Ti3Ir2AlB4 (P63/mmc) | DFT-r2SCAN | density 8.99 g/cm³ | energy above competing phases 187 meV/atom | cohesive energy 6.58 eV/atom | states at Fermi level 0.33 per eV per atom
gallium niobate (GaNbO4) (C2/m) | DFT-r2SCAN | density 5.04 g/cm³ | energy above competing phases -11 meV/atom | cohesive energy 6.00 eV/atom
Sr3BSbN2 (Pm-3m) | r²SCAN+rVV10 | density 4.45 g/cm³ | energy above competing phases -12 meV/atom | cohesive energy 4.81 eV/atom
GeAs2Te4 (R-3m) | r²SCAN+D4 | density 6.29 g/cm³ | energy above competing phases 32 meV/atom [expt.: density 6.26 g/cm³ (trigonal, X-ray density)]
PbCdTeO6 (P-31c) | r²SCAN+rVV10 | density 7.59 g/cm³ | cohesive energy 3.84 eV/atom
Ca4Si3B21 (Cmmm) | DFT-r2SCAN | density 2.46 g/cm³ | energy above competing phases 23 meV/atom | cohesive energy 5.86 eV/atom | states at Fermi level 0.07 per eV per atom
CoNi2Pd (P4/mmm) | DFT-r2SCAN | density 9.85 g/cm³ | energy above competing phases 71 meV/atom | cohesive energy 4.48 eV/atom | states at Fermi level 1.28 per eV per atom
Ca3Y2GeS4 (Cm) | DFT-r2SCAN | density 3.54 g/cm³ | energy above competing phases 73 meV/atom | cohesive energy 5.11 eV/atom
Ba6Ti3Te2O18 (Immm) | DFT-r2SCAN | density 6.19 g/cm³ | energy above competing phases 34 meV/atom | cohesive energy 5.60 eV/atom
Y4RhSe3 (I-43m) | DFT-r2SCAN | density 5.93 g/cm³ | energy above competing phases -14 meV/atom | cohesive energy 5.46 eV/atom | states at Fermi level 0.12 per eV per atom
barium bromide (BaBr2) (P-3m1) | r²SCAN+rVV10 | density 4.01 g/cm³ | energy above competing phases 151 meV/atom | cohesive energy 4.14 eV/atom [expt.: BaBr2 (Pnma): cohesive energy 275.8 kcal/mol; BaBr2 (orthorhombic, Pnma): density 4.781 g/cm³ (298 K)]
Li2H4TeO6 (C2/m) | r²SCAN+rVV10 | density 3.75 g/cm³ | energy above competing phases -8 meV/atom | cohesive energy 3.91 eV/atom